Crystal, System, Method, Remark, Energy change on moving the solute from a substitutional site in bulk Ir to the segregation site [eV]
Ti segregated at the Σ7 (321)[-111] symmetric tilt grain boundary in fcc Ir, "substituting on the most compressed Ir site, one solute atom per 0.83 nm²", DFT-r2SCAN, this method missed its lab check, 0.12